amorphous Ga0.6Zn0.4O1.3–Si interface
functional: r²SCAN
remark: a learned potential made the glass; this method failed its lab check
insulator mass density ρ: 5.067 g/cc
high-frequency dielectric constant of the insulator: 3.596

amorphous Ta0.6Al0.4O2.1–SiGe interface
functional: r²SCAN
remark: a learned potential made the glass; this method failed its lab check
insulator mass density ρ: 5.587 g/cc
high-frequency dielectric constant of the insulator: 3.299

amorphous Ta0.7Lu0.3O2.2 on SiGe
functional: r²SCAN
remark: a learned potential made the glass; this method failed its lab check
insulator mass density ρ: 7.758 g/cc
high-frequency dielectric constant of the insulator: 3.880

amorphous Tm0.9Nb0.1O1.6–Ge interface
functional: r²SCAN
remark: a learned potential made the glass; this method failed its lab check
insulator mass density ρ: 8.626 g/cc
high-frequency dielectric constant of the insulator: 3.927

amorphous Hf0.6Zr0.4O2 on GaAs
functional: r²SCAN
remark: a learned potential made the glass; this method failed its lab check
insulator mass density ρ: 7.466 g/cc
high-frequency dielectric constant of the insulator: 4.256

amorphous B0.9Sc0.1O1.5–GaN interface
functional: r²SCAN
remark: a learned potential made the glass
insulator mass density ρ: 1.759 g/cc
high-frequency dielectric constant of the insulator: 2.091

amorphous Mg0.6Ta0.4O1.6 on 4H-SiC
functional: r²SCAN
remark: a learned potential made the glass
insulator mass density ρ: 5.632 g/cc
high-frequency dielectric constant of the insulator: 3.326

amorphous Ta0.7Zr0.3O2.35–Si interface
functional: r²SCAN
remark: a learned potential made the glass; this method failed its lab check
insulator mass density ρ: 6.533 g/cc
high-frequency dielectric constant of the insulator: 4.086

amorphous B0.8Al0.2O1.5–Si interface
functional: r²SCAN
remark: a learned potential made the glass; this method failed its lab check
insulator mass density ρ: 1.843 g/cc
high-frequency dielectric constant of the insulator: 2.093

amorphous HfO2–InSb interface
functional: r²SCAN
remark: a learned potential made the glass; this method failed its lab check
insulator mass density ρ: 8.912 g/cc
high-frequency dielectric constant of the insulator: 4.128

amorphous Y0.6Mg0.4O1.3–4H-SiC interface
functional: r²SCAN
remark: a learned potential made the glass
insulator mass density ρ: 4.357 g/cc
high-frequency dielectric constant of the insulator: 3.510

amorphous Y2O3–4H-SiC interface
functional: r²SCAN
remark: a learned potential made the glass
insulator mass density ρ: 4.997 g/cc
high-frequency dielectric constant of the insulator: 3.810

amorphous ErLaO3–Si interface
functional: r²SCAN
remark: a learned potential made the glass; this method failed its lab check
insulator mass density ρ: 7.226 g/cc
high-frequency dielectric constant of the insulator: 3.984

amorphous Y0.6Mg0.4O0.79N0.34–4H-SiC interface
functional: r²SCAN
remark: a learned potential made the glass
insulator mass density ρ: 4.323 g/cc
high-frequency dielectric constant of the insulator: 4.322

amorphous Ta0.9Zr0.1O1.49N0.64–GaN interface
functional: r²SCAN
remark: a learned potential made the glass
insulator mass density ρ: 7.667 g/cc
high-frequency dielectric constant of the insulator: 5.262

amorphous Ta0.6Si0.4O1.67N0.42–GaN interface
functional: r²SCAN
remark: a learned potential made the glass
insulator mass density ρ: 5.532 g/cc
high-frequency dielectric constant of the insulator: 3.755